Within r2SCAN+rVV10 on rescaled r2SCAN geometries, the point defect Br_i in Ru (ruthenium metal) (P6_3/mmc, No. 194) (1 bar Br2 atmosphere, in the absence of compound formation) (remark: not checked against measurements; the small cell strains the interstitial, raising its energy) is found to have a log10 of the bromine solubility (atoms per host atom) at 100 °C of -133.8, a log10 of the bromine solubility (atoms per host atom) at 400 °C of -76.5 and a log10 of the bromine solubility (atoms per host atom) at 800 °C of -49.9. Br bound to a monovacancy in Mo (molybdenum) (Im-3m, No. 229) (vacancies in thermal equilibrium, HBr and H2 partial pressures of 1 bar each, neglecting compound formation) was studied in r2SCAN meta-GGA (remark: not checked against measurements), where its log10 of the bromine solubility (atoms per host atom) at 100 °C equals -59.0, its log10 of the bromine solubility (atoms per host atom) at 400 °C equals -34.6 and its log10 of the bromine solubility (atoms per host atom) at 800 °C equals -23.2. Within PBEsol on rescaled r2SCAN geometries, the point defect Br_i in W (wolfram) (Im-3m, No. 229) (1 bar Br2 atmosphere, in the absence of compound formation) (remark: not checked against measurements; the small cell strains the interstitial, raising its energy) is found to have a log10 of the bromine solubility (atoms per host atom) at 100 °C of -148.7, a log10 of the bromine solubility (atoms per host atom) at 400 °C of -84.3 and a log10 of the bromine solubility (atoms per host atom) at 800 °C of -54.4. Interstitial Br in CuAl2 (I4/mcm) (under 1 bar each of HBr and H2, if no compound forms) was studied in RPBE on rescaled r2SCAN geometries (remark: not checked against measurements; the small cell strains the interstitial, raising its energy), where its log10 of the bromine solubility (atoms per host atom) at 100 °C equals -45.7, its log10 of the bromine solubility (atoms per host atom) at 400 °C equals -27.8 and its log10 of the bromine solubility (atoms per host atom) at 800 °C equals -19.4. Within PBEsol on rescaled r2SCAN geometries, interstitial Br in Rh (Fm-3m) (under 1 bar each of HBr and H2, if no compound forms) (remark: not checked against measurements; the small cell strains the interstitial, raising its energy) is found to have a log10 of the bromine solubility (atoms per host atom) at 100 °C of -109.7, a log10 of the bromine solubility (atoms per host atom) at 400 °C of -63.4 and a log10 of the bromine solubility (atoms per host atom) at 800 °C of -41.8.